Calculated properties

compound; system; method; remark; result
gas-phase reaction Al(CH3CH(CH2)CH3)2(N(CH3)2) → AlH(CH3CH(CH2)CH3)(N(CH3)2) + CH3C(CH2)CH3; -; PBE0-D3(BJ); -; "imaginary frequency of the transition state (magnitude) 640 cm^-1; d_TS(C-H), breaking bond 1.715 angstrom; d_TS(Al-C), breaking bond 2.10 angstrom; Al-H bond length in the transition state (forming bond) 1.668 angstrom"
removal of NH2 from gaseous WO(NH2)2 to leave WO(NH2); -; PBE0-D3(BJ)//ωB97X-D3(BJ); not checked against measurements; bond cleavage energy at 0 K 4.43 eV
dissociative attachment of a free electron to RhClBr2 (gas phase, products RhClBr⁻ and Br); -; CCSD(T)//ωB97X-D3(BJ); "not checked against measurements; a ground state's spin is unsure"; minimum energy thermochemically required for the reaction at 0 K -1.71 eV
rearranged form of amorphous Si3N4 with F and NH, after replacing 1.7 N per nm² by 3 F each; cell area 1.16 nm²; r2SCAN+rVV10; "a rebuilt layer, which a real surface needn't reach; one patch of a glass that a learned potential made"; "valence-band maximum (VBM) of the upper half-slab on the absolute vacuum scale -6.63 eV; E_CBM − E_vac for the slab's top half -2.19 eV"
first transition state in the aqueous cleavage of the Si-N bond of Si(NHSiH3)3-NH2 (a cluster model of silicon nitride) by water (helped by acetic acid); "3 further explicit waters, etchant at 1 mol/L, associative path; at this point: Si-O forms"; ωB97M-V/SMD//B3LYP-D4; -; "Wiberg bond order between the central Si and the leaving N 0.49; IAO partial charge of the central Si 1.73 e; IAO charge on the leaving N -0.77 e; Wiberg index for the partially formed Si-O bond 0.21"
surface reaction SiH3N(C(CH3)(NCH3))(CH3)(ads) → Me-amd(ads) + SiH3(ads) on CoSi(100) (Co/Si termination); Me-amd: N,N'-dimethylacetamidinate; harmonic transition-state theory on rev-vdW-DF2; "this method missed its lab check on barriers; it probably has a faster way to split; only an estimate, as no saddle converged"; "decadic logarithm of the forward rate coefficient in s⁻¹ at 200 °C 11.2; decadic logarithm of the forward rate coefficient in s⁻¹ at 300 °C 11.4; decadic logarithm of the forward rate coefficient in s⁻¹ at 400 °C 11.6; lg(k_rev/s⁻¹) at 300 °C, site-normalised, unit coverages 7.5; log10 of the probability of reaction per surface impingement from the gas at 300 °C 0.0"
asymmetric 52.2° grain boundary (5 -11 3)/(-5 -9 7) (Σ31) in CsCl-type RhAl; -; r2SCAN meta-GGA; may depend on the cell's size; r_max of the interstitial voids (to the nearest nucleus) 2.18 angstrom
bare Si0.5Ge0.5(100), with buckled dimers (p(2×2)); SiHCl3 adsorbed, 1.22 nm² cell; transition-state theory on optB88-vdW//r2SCAN+rVV10; "not checked against measurements; one random arrangement of the alloy"; "activation energy for molecular desorption from the Arrhenius equation at 250 °C 0.41 eV; log10 of the molecular desorption rate constant in s⁻¹ at 150 °C 11.1; log10 of the molecular desorption rate constant in s⁻¹ at 250 °C 12.1; log10 of the molecular desorption rate constant in s⁻¹ at 350 °C 12.7; log10 of the molecular desorption rate constant in s⁻¹ at 450 °C 13.1"